OH-terminated α-cristobalite SiO<sub>2</sub>(101) with 4.9 OH nm⁻² as single silanols, reaction O-H* + GeH4 → O-GeH3* + H2 (first ligand exchange), simulation box cross-sectional area: 1.63 nm2 | HSE06-D3(BJ)//r2SCAN+rVV10 with a CCSD(T) cluster correction (remark: r2SCAN+rVV10 missed its lab check on barriers) | activation barrier (from the adsorbed state) 2.28 eV | transition-state energy (relative to the separated reactants) 2.02 eV | reverse barrier (from the adsorbed products) 2.37 eV | overall barrier (largest rise from any state to a later one, desorption included) 2.28 eV